Within r²SCAN+rVV10, Cs₂LiInBi₂ [Ibam, #72] is found to have a volumetric mass density of 5.85 g/cc and an atomization energy per atom of 2.40 eV atom⁻¹.
CsTh₂Te₆ [Immm, #71] was studied in r2SCAN, where its width of the energy window where the principal components of Re ε differ in sign equals 1.14 eV, its chroma C* equals 5, its CIELAB lightness equals 62, its a* equals 5, its CIE 1976 colour parameter b* equals -2 and its smallest eigenvalue of the plasma frequency tensor equals 0.13 eV.
Within vdW-DF-cx, rock-salt SnS [Fm-3m] is found to have a volumetric mass density of 5.23 g/cc, an energy relative to the most stable decomposition products of 44 meV per atom and a D(EF) of 0.01 per eV per atom. As measured, SnS (Pnma) has a density of 5.08 g/cm³ (288 to 298 K).
Within a fit to the RPA's screening (on r²SCAN's bands), MgIn₂Se₄ [I4̄, #82] is found to have a screening parameter of 1.16 Å⁻¹.
Sc2HfZrSb2 [P-4m2] was studied in r2SCAN, where its net magnetization equals 0.0 Bohr magnetons per atom.
MgZr₃N₄ [Pm3̄m, #221] was studied in PBEsol, where its intrinsic (phonon-limited) resistivity along the easy transport direction at room temperature equals 13.51 uOhm cm, its resistivity anisotropy ρ_max/ρ_min equals 1.00 and its electrical resistivity of a square nanowire 8 nm wide at room temperature equals 22.5 uOhm cm.
Within r2SCAN, Li₂PoF₆ [P3̄1m, #162] is found to have an atomic volume of 12 Å3/atom.
Within r2SCAN, La₂W₃O₁₂ [C2/c, #15] is found to have an ε∞ of 3.73, a frequency of the lowest Γ-point optical mode of 37 cm⁻¹, a wavenumber of the highest vibrational mode at the Brillouin zone center with TO–LO splitting of 975 cm⁻¹ and an average frequency ω_avg of the polar lattice vibrations of 171 cm⁻¹.